Computed values

Task: estimate the B2GP-PLYP-D3(BJ)//ωB97X-D3(BJ) result for the gas-phase dissociative electron attachment e⁻ + GeCl(OH)3 → GeCl(OH)2 + OH⁻ (remark: not checked against measurements).
Answer: thermochemical threshold energy at 0 K 2.61 eV

Task: estimate the ωB97M-V//ωB97X-D3(BJ) result for the gas-phase dissociative electron attachment e⁻ + B(tBu)Cl2 → BCl2⁻ + tBu (remark: not checked against measurements).
Answer: thermochemical threshold energy at 0 K 2.77 eV

Task: estimate the PBE0-D3(BJ)//ωB97X-D3(BJ) result for the gas-phase dissociative electron attachment e⁻ + Ir(MeCp)(chd) → Ir(chd) + MeCp⁻ (chd: 1,3-cyclohexadiene) (remark: not checked against measurements).
Answer: thermochemical threshold energy at 0 K 3.89 eV

Q: What does r2SCAN-D4//ωB97X-D3(BJ) give for electron-impact ion-pair formation from gas-phase Al(SH) giving Al⁺ + SH⁻ (remark: not checked against measurements)?
A: The thermochemical threshold energy at 0 K is 7.76 eV.

Q: What does PBE0-D3(BJ)//ωB97X-D3(BJ) give for the gas-phase dissociative electron attachment e⁻ + i-Si4H10 → Si(SiH3)3 + H⁻ (remark: not checked against measurements)?
A: The thermochemical threshold energy at 0 K is 2.81 eV.

Task: estimate the r2SCAN-D4//ωB97X-D3(BJ) result for the gas-phase ion-pair formation e⁻ + GeH2(CF3) → GeH2⁺ (as loosely held pieces) + CF3⁻ + e⁻ (remark: not checked against measurements).
Answer: thermochemical threshold energy at 0 K 9.52 eV

Q: What does B2GP-PLYP-D3(BJ)//ωB97X-D3(BJ) give for the gas-phase dissociative electron attachment e⁻ + PbS2 → PbS + S⁻ (remark: not checked against measurements)?
A: The thermochemical threshold energy at 0 K is -0.29 eV.

Q: What does CCSD(T)//ωB97X-D3(BJ) give for the gas-phase dissociative ionization e⁻ + Ti(vinyl)Cl3 → Ti(vinyl)Cl2⁺ + Cl + 2 e⁻ (remark: not checked against measurements; some of this molecule's thresholds have a large triples correction)?
A: The thermochemical threshold energy at 0 K is 11.91 eV.

Q: What does PBE0-D3(BJ)//ωB97X-D3(BJ) give for the gas-phase ion-pair dissociation e⁻ + SiHF2 → SiF2⁺ + H⁻ + e⁻ (remark: not checked against measurements)?
A: The thermochemical threshold energy at 0 K is 11.85 eV.

Task: estimate the ωB97M-V//ωB97X-D3(BJ) result for the gas-phase dissociative electron attachment e⁻ + InMeF2 → InMeF⁻ + F (remark: not checked against measurements).
Answer: thermochemical threshold energy at 0 K 2.88 eV

Q: What does B2GP-PLYP-D3(BJ)//ωB97X-D3(BJ) give for the gas-phase dissociative ionization e⁻ + Mo(NtBu)2(NH2)2 → Mo(NtBu)(NH2)2⁺ + NtBu + 2 e⁻ (remark: not checked against measurements)?
A: The thermochemical threshold energy at 0 K is 11.33 eV.

Q: What does ωB97M-V//ωB97X-D3(BJ) give for the gas-phase DI channel e⁻ + CFBr2I → 2e⁻ + CFBrI⁺ + Br?
A: The thermochemical threshold energy at 0 K is 10.23 eV.

Task: estimate the ωB97M-V//ωB97X-D3(BJ) result for the gas-phase dissociative ionization e⁻ + CdMe → Cd⁺ + CH3 + 2 e⁻ (remark: not checked against measurements).
Answer: thermochemical threshold energy at 0 K 9.26 eV

Task: estimate the r2SCAN-D4//ωB97X-D3(BJ) result for the gas-phase dissociative ionization e⁻ + AsH2(OEt) → AsH2 + OEt⁺ (rearranged) + 2 e⁻ (remark: not checked against measurements).
Answer: thermochemical threshold energy at 0 K 9.03 eV

Task: estimate the r2SCAN-D4//ωB97X-D3(BJ) result for the gas-phase dissociative electron attachment e⁻ + AlCl2(OiPr) → AlCl(OiPr) + Cl⁻ (remark: not checked against measurements).
Answer: thermochemical threshold energy at 0 K 1.38 eV

Q: What does B2GP-PLYP-D3(BJ)//ωB97X-D3(BJ) give for the gas-phase dissociative ionization e⁻ + Sn(vinyl)2 → Sn(vinyl) + C2H3⁺ + 2 e⁻ (remark: not checked against measurements)?
A: The thermochemical threshold energy at 0 K is 11.40 eV.

Q: What does B2GP-PLYP-D3(BJ)//ωB97X-D3(BJ) give for the gas-phase dissociative electron attachment e⁻ + Mo(O)Me → MoO⁻ + CH3 (remark: not checked against measurements; a ground state's spin is unsure)?
A: The thermochemical threshold energy at 0 K is 1.83 eV.

Q: What does B2GP-PLYP-D3(BJ)//ωB97X-D3(BJ) give for the gas-phase dissociative electron attachment e⁻ + TaCl2Br → TaCl2 + Br⁻ (remark: not checked against measurements; a ground state's spin is unsure)?
A: The thermochemical threshold energy at 0 K is 0.89 eV.

Task: estimate the PBE0-D3(BJ)//ωB97X-D3(BJ) result for dissociative electron attachment to gas-phase GeBrI yielding GeI⁻ + Br (remark: not checked against measurements).
Answer: thermochemical threshold energy at 0 K 1.87 eV

Q: What does r2SCAN-D4//ωB97X-D3(BJ) give for CF2CN⁻ formation through loss of neutral CF3 in DEA to gaseous C2F5CN (parent molecule: pentafluoropropionitrile) (remark: not checked against measurements)?
A: The thermochemical threshold energy at 0 K is 1.54 eV.

Q: What does PBE0-D3(BJ)//ωB97X-D3(BJ) give for the gas-phase DEA reaction C2F5CH=CH2 + e⁻ → CH2CHCF2CF2 + F⁻ (parent molecule: 3,3,4,4,4-pentafluoro-1-butene) (remark: not checked against measurements)?
A: The thermochemical threshold energy at 0 K is 1.97 eV.

Q: What does PBE0-D3(BJ)//ωB97X-D3(BJ) give for the gas-phase ion-pair formation e⁻ + Ru(CO)3(thf) → Ru(CO)2(thf)⁻ + CO⁺ + e⁻ (thf: tetrahydrofuran) (remark: not checked against measurements)?
A: The thermochemical threshold energy at 0 K is 15.12 eV.

Q: What does r2SCAN-D4//ωB97X-D3(BJ) give for the gas-phase ion-pair formation e⁻ + GaMe2(OMe) → GaMe(OMe)⁺ + CH3⁻ + e⁻ (remark: not checked against measurements)?
A: The thermochemical threshold energy at 0 K is 9.74 eV.

Task: estimate the CCSD(T)//ωB97X-D3(BJ) result for RuBr(CO)2⁻ formation through loss of neutral CO in DEA to gaseous RuBr(CO)3 (remark: not checked against measurements).
Answer: thermochemical threshold energy at 0 K -1.74 eV